1. ZnSnGe2Cl8 in P-1: r2SCAN+SOC bandgap (r2SCAN, SOC included) 3.18 eV
2. PbFCl-type GdOCl: r2SCAN mh* (ab plane) 1.6 m₀, mh* (∥ c) 8.4 m₀
3. Ca2InSn5 in Pbam: r2SCAN reflectivity for light of wavelength 450 nm 81 %, reflectivity for light of wavelength 550 nm 83 %, reflectivity for light of wavelength 633 nm 82 %, reflectivity for light of wavelength 650 nm 82 %
4. ZnPt2Ba4 in Cm, monoclinic: r2SCAN resistivity–mean free path product along the worst axis 46.9 ×10⁻¹⁶ Ω m²
5. MnNi3Y4O12 in P-1, triclinic: HSE06 calculated energy gap 1.47 eV
6. Ag3In2As3O12 in C2/c, monoclinic: r2SCAN first-neighbor distance r(As–O) 1.66 Å, first-neighbor distance r(In–O) 2.11 Å, first-neighbor distance r(Ag–O) 2.38 Å
7. Cs3Ag2CaBr9 in P-3m1: HSE06 calculated energy gap 0.00 eV
8. HfLiCsSe3 in Cmcm, orthorhombic: HSE06 calculated minimum direct band gap 1.94 eV, calculated band gap including spin-orbit coupling 1.76 eV, calculated minimum vertical band gap in the presence of SOC 1.82 eV
9. Pa3NaRb3Se8 in R-3m, rhombohedral: r2SCAN+rVV10 average Bader charge of Rb 0.81 e, average Bader charge of Na 0.85 e, average Bader charge of Pa 2.11 e, average Bader charge of Se -1.20 e
10. Cu2Pd3Y3 in Cmcm, orthorhombic: r2SCAN intraband plasma frequency 3.11 eV, Fermi-surface rms average of vF 3.68 ×10⁵ m/s, interconnect figure of merit ρλ 20.6 ×10⁻¹⁶ Ω m², ħω_p,min 2.53 eV, maximum plasma frequency 3.78 eV, best-axis ρλ 14.4 ×10⁻¹⁶ Ω m²
11. Ni2TaB4 in Immm, orthorhombic: r2SCAN real part of the dielectric function at 633 nm 3.5, imaginary relative permittivity (2nk) at 633 nm 22
12. BiZn4Pd15 in P4/mmm, tetragonal: r2SCAN first-neighbor distance r(Pd–Zn) 2.70 Å, shortest Pd–Pd distance 2.71 Å, first-neighbor distance r(Pd–Bi) 2.81 Å
13. Na4Ge2Se5 in P-1, triclinic: r2SCAN+rVV10 K/μ 1.55, vl 3.62 km s⁻¹, transverse elastic wave velocity vt 2.13 km s⁻¹, mean sound velocity vm 2.36 km s⁻¹, TD 242 K, minimal lattice thermal conductivity (k_min) 0.52 W/(m K)
14. Cu2NpGe2 in I4/mmm, tetragonal: r2SCAN mean Bader atomic volume of neptunium 21.4 Å3, mean Bader atomic volume of copper 13.8 Å3, mean Bader atomic volume of germanium 18.5 Å3
15. Zn3Pt2Pd in P4/mmm, tetragonal: r2SCAN modulus of rigidity 69.6 GPa, elastic modulus 186 GPa, Poisson coefficient 0.33, ρ_calc 13.6 g/cm³, bulk modulus under hydrostatic loading 185 GPa, universal elastic anisotropy (AU) 0.72
16. AsTe in C2, monoclinic: r2SCAN+rVV10 hole effective mass at 11 degrees from the crystallographic c direction 0.28 m₀, hole effective mass along b 1.3 m₀, effective mass of holes at 11° to the bc-plane normal 1.4 m₀
17. Au2CaGe2 in I4/mmm, tetragonal: r2SCAN Vzz at the Ca nucleus -0.18 ×10²¹ V/m², Ca-site field-gradient asymmetry parameter 0.00, magnitude of the Ca quadrupole coupling constant 0.178 MHz, frequency of the uppermost Ca NQR line 0.038 MHz, Vzz at the Ge nucleus 1.89 ×10²¹ V/m², Ge-site field-gradient asymmetry parameter 0.00
18. TlP5 in Pmc21: r2SCAN average Bader charge of Tl 0.54 e, average Bader charge of P -0.11 e
19. AgMgBr3 in P-31m: r2SCAN+rVV10 occupation n_4d per Ag atom 9.9, occupied Ag 4d band centre relative to the VBM -2.12 eV, occupation n_4p per Br atom 5.6, occupied Br 4p band centre relative to the VBM -1.95 eV
20. Ra2HgO2Br2 in C2/m: HSE06 calculated minimum direct band gap 4.89 eV, calculated band gap including spin-orbit coupling 4.47 eV, calculated minimum vertical band gap in the presence of SOC 4.76 eV
21. BiLaOSe2 in P4/nmm, tetragonal: HSE06+SOC CBM effective mass 0.14 m₀
22. Mn5V3Ti4 in Amm2, orthorhombic: r2SCAN mean Bader atomic volume of titanium 11.5 Å3, mean Bader atomic volume of vanadium 14.0 Å3, mean Bader atomic volume of manganese 16.4 Å3
23. Li2ScTiS4 in P2/m: r2SCAN magnetic moment per atom 0.12 Bohr magnetons per atom
24. Zn2SrBaSi2 in P-3m1, trigonal: r2SCAN reflectivity for light of wavelength 450 nm 33 %, reflectivity for light of wavelength 550 nm 43 %, reflectivity for light of wavelength 633 nm 44 %, reflectivity for light of wavelength 650 nm 46 %
25. CuCdAsO5H in Pnma, orthorhombic: r2SCAN E above hull 0.0 meV atom⁻¹, atomization energy per atom 3.93 eV per atom, ρ_calc 5.57 g/cm³
26. CdBrCl in R3m: r2SCAN+rVV10 shifted to the HSE06 gap direct optical absorption onset E_onset at 1 μm⁻¹ 4.36 eV, calculated excess of the optical onset over the energy gap 0.16 eV, direct optical absorption onset E_onset at 10 μm⁻¹ 5.30 eV, absorption coefficient at 589 nm from direct transitions 0.00 per μm, theoretical maximum power conversion efficiency of a 0.5 μm thick solar cell from direct absorption 0.0 %
27. high-pressure clinoenstatite (MgSiO3) in C2/c, monoclinic: r2SCAN bulk modulus K 121 GPa; vs experimental value: bulk modulus 104 GPa (clinoenstatite HP-C2/c, high-pressure phase)
28. Pa2AgLiO6 in R3, rhombohedral: r2SCAN r2SCAN band gap without spin-orbit coupling 2.82 eV
29. In3CuPd2Sc3 in P-62m, hexagonal: r2SCAN reflectance trough wavelength 440 nm, dip reflectivity R_dip 44 %
30. C2H14CuF8N2O4V2 in P-1, triclinic: r2SCAN+U+rVV10 occupation n_2p per F atom 5.6, occupied F 2p band centre relative to the VBM -4.63 eV
31. Y2Hf2O5Se2 in I4/mmm: r2SCAN elastic stiffness constant C11 238 GPa, elastic stiffness constant C12 65.8 GPa, elastic stiffness constant C13 85.9 GPa, elastic stiffness constant C33 166 GPa, elastic stiffness constant C44 39.6 GPa, elastic stiffness constant C66 89.0 GPa
32. Zr4SnC2Bi in P-6m2: r2SCAN Fermi-level DOS including spin-orbit effects 0.45 per eV per atom